First-principles data

Calculations on a surface O atom (bonded to 2 Ga, and to Ga of the adsorbate; 0.4 Å above the adsorbate-free surface's top heavy atom) beside reacted GaEt3 (split into C4H10Ga (on O) and C2H5 (on Ga)) on bare β-Ga2O3 (010) surface (adsorbed at a surface density of 0.73 × 10¹⁴ per cm²) with r2SCAN+rVV10 (remark: the surface is metastable, as it has a lower form; other products may be lower) yield a shortest bond length O-Ga of 1.86 Å, a longest bond length O-Ga of 1.87 Å and a bond length O-Ga (to the adsorbate) of 1.98 Å.